Simulation summary

* Ca$_3$AlAs$_3$ (Pnma, no. 62): HSE a-axis lattice thermal conductivity at 300 K (BTE, HSE06) 1.70 W/mK, b-axis lattice thermal conductivity at 300 K (HSE06, phonon BTE) 3.48 W/mK, phonon thermal conductivity along c at 300 K from Boltzmann transport calculations with the HSE06 hybrid functional 1.45 W/mK, HSE06 BTE mean free path Λ$_{50}$ at 50% thermal conductivity accumulation at 300 K 14.9 nm, direction-averaged LTC in the isotopically pure limit at 300 K (phonon BTE at the HSE06 level) 2.23 W/mK, four-phonon scattering fraction for heat-carrying phonons at 300 K (BTE, HSE06) 6.4 %
* Cd4TeSeS2 (I-42m): HSE a-axis lattice thermal conductivity at 300 K (BTE, HSE06) 6.66 W/mK, b-axis lattice thermal conductivity at 300 K (HSE06, phonon BTE) 6.66 W/mK, phonon thermal conductivity along c at 300 K from Boltzmann transport calculations with the HSE06 hybrid functional 6.00 W/mK, HSE06 BTE mean free path Λ$_{50}$ at 50% thermal conductivity accumulation at 300 K 234.2 nm, direction-averaged LTC in the isotopically pure limit at 300 K (phonon BTE at the HSE06 level) 6.54 W/mK, four-phonon scattering fraction for heat-carrying phonons at 300 K (BTE, HSE06) 23.8 %
* ScAl$_3$N$_4$ (Cm, no. 8): HSE a-axis lattice thermal conductivity at 300 K (BTE, HSE06) 77.06 W/mK, b-axis lattice thermal conductivity at 300 K (HSE06, phonon BTE) 107.35 W/mK, phonon thermal conductivity along c at 300 K from Boltzmann transport calculations with the HSE06 hybrid functional 73.46 W/mK, HSE06 BTE mean free path Λ$_{50}$ at 50% thermal conductivity accumulation at 300 K 126.9 nm, direction-averaged LTC in the isotopically pure limit at 300 K (phonon BTE at the HSE06 level) 85.26 W/mK, four-phonon scattering fraction for heat-carrying phonons at 300 K (BTE, HSE06) 2.0 %
* KSi$_2$O$_3$N (P6$_3$22, no. 182): HSE a-axis lattice thermal conductivity at 300 K (BTE, HSE06) 3.62 W/mK, b-axis lattice thermal conductivity at 300 K (HSE06, phonon BTE) 3.62 W/mK, phonon thermal conductivity along c at 300 K from Boltzmann transport calculations with the HSE06 hybrid functional 6.41 W/mK, HSE06 BTE mean free path Λ$_{50}$ at 50% thermal conductivity accumulation at 300 K 3.0 nm, direction-averaged LTC in the isotopically pure limit at 300 K (phonon BTE at the HSE06 level) 4.58 W/mK, four-phonon scattering fraction for heat-carrying phonons at 300 K (BTE, HSE06) 18.4 %